DFT results

Q: What does MACE-MPA-0+D3(BJ) (machine-learned potential) give for Sc₄O₄I₃Br (Cm)?
A: The compression modulus is 36 GPa.

Q: What does DFT (LDA) give for MoCo (P4/mmm) (+2% (001) biaxial strain, out-of-plane dimension fixed)?
A: The calculated energy gap is 0.00 eV.

Q: What does DFT-r2SCAN give for LiAuO₂ (Cmcm)?
A: The volume per atom is 12.6 Å^3/atom.

When InN (F-43m) is measured, the band gap is 0.61 eV (zincblende, direct).
Q: What does rSCAN give for zinc-blende indium(III) nitride?
A: The calculated energy gap is 0.00 eV.

Q: What does HISS give for vanadium aluminum carbide MAX phase (uniaxial strain ∥ [1-100]: +4.5%)?
A: The electronic DOS in a window of about ±0.2 eV centered on the Fermi energy is 0.393 states/eV per atom, the E(ε) − E(0) is 17.65 meV/atom and the tension-positive uniaxial stress is 11.85 GPa.

In experiments on Mg3BN3 (tetragonal, high-pressure phase), the density is 2.75 g/cm³.
Task: estimate the DFT-r2SCAN result for Mg3BN3 (P4/mmm) (at 10 GPa).
Answer: a-axis lattice constant 3.006 angstrom, lattice constant c 7.678 angstrom, density 3.010 g/cc, mean nearest-neighbor separation 1.723 angstrom, shortest bond length from Mg to its first coordination sphere 1.980 angstrom and d_max from Mg to its first coordination shell 2.190 angstrom

Task: estimate the DFT-PBEsol result for Ir₂CuGa (Fm-3m).
Answer: minimum optical phonon frequency ω_min at the Γ point (imaginary modes negative) 123.9 cm-1

Task: estimate the PET-MAD-S 1.6 (machine-learned potential) result for D022 TaPd₃ (I4/mmm) (uniaxial strain ∥ [100]: +2.4%) (remark: without LO-TO splitting).
Answer: highest-frequency Γ mode without LO–TO splitting 208 cm-1

Q: What does PBEsol+D3(BJ) give for ZnGa2STe3 (P1)?
A: The volume per atom is 26.0 Å^3/atom.

Q: What does DFT (LDA) give for Cs₂AuAs (Cmcm) (biaxially strained by +1.5% in the (001) plane) (remark: doubtful: it relaxed to a cell whose proportions differ from the given one's by over 8%)?
A: The volume per atom is 32.5 Å^3/atom.

Task: estimate the HISS+SOC result for SrAgNiZn (R3m) (on the lattice of SrIrNiZn).
Answer: calculated energy gap 0.00 eV

Task: estimate the optB88-vdW result for Ba₃MgO (Pm-3m) (biaxially strained by +2% in the (001) plane).
Answer: volume per atom 34.7 Å^3/atom

Q: What does mBEEF give for YCoSi (P4/nmm)?
A: The volume per atom is 17.4 Å^3/atom.

Task: estimate the optB88-vdW result for PtS₆F₂ (C2/m).
Answer: calculated minimum direct energy gap 1.458 eV

Task: estimate the PET-OMAD-S (machine-learned potential) result for CuSn2 (Fm-3m) (remark: without LO-TO splitting).
Answer: highest-frequency Γ mode without LO–TO splitting 131 cm-1

Q: What does MVS give for Pd₂Si₃ (P6₃/mmc) (uniaxial strain ∥ [0001]: +1.2%)?
A: The calculated energy gap is 0.00 eV.

Task: estimate the DFT-PBEsol result for MoAlB4 (P6/mmm) (remark: without LO-TO splitting).
Answer: highest-frequency Γ mode without LO–TO splitting 902 cm-1

Task: estimate the DFT-HSE06 result for MgHg₂Zn₂Se₅ (I-4m2).
Answer: density 6.022 g/cc, mean nearest-neighbor separation 2.550 angstrom, a-axis lattice constant 4.188 angstrom, lattice constant c 29.91 angstrom and mean Se-site bond distance (CN = 4) 2.575 angstrom

Task: estimate the DFT-PBEsol result for AgCNS (C2/c) (+3% shear deformation between [010] and [100]).
Answer: minimum optical phonon frequency ω_min at the Γ point (imaginary modes negative) 28.41 cm-1, one-third of the trace of the high-frequency dielectric tensor 5.067 and long-wavelength index of refraction (isotropic average) 2.251

Task: estimate the DFT-r2SCAN result for TiNi2Si2 (Fmmm).
Answer: electronic DOS in a window of about ±0.4 eV centered on the Fermi energy 0.652 states/eV per atom and Γ-point frequency of the computational cell's topmost phonon branch 554.8 cm-1

Task: estimate the Stillinger-Weber (force field) result for Hg₂SeTe (P3m1).
Answer: volume per atom 30.8 Å^3/atom

Task: estimate the MS1 result for Ni₅Li (P4/mmm).
Answer: magnetization M 0.58 Bohr magnetons per atom

Task: estimate the DFT (LDA) result for Fe3GaSi2 (P6/mmm) (+1.6% biaxial strain in the (0001) plane, other dimensions held).
Answer: electronic DOS in a window of about ±0.4 eV centered on the Fermi energy 0.617 states/eV per atom and maximum atom-resolved spin moment 1.470 μ_B

Task: estimate the AM05 result for Cu2ZnBr4 (P-42m).
Answer: reciprocal of the direction-averaged inverse hole effective mass 1.094 m0, isotropic shear modulus μ (Hill approximation) 10.45 GPa, isotropic Young's modulus in the Voigt–Reuss–Hill (VRH) scheme 27.51 GPa, c11 33.21 GPa and c12 19.79 GPa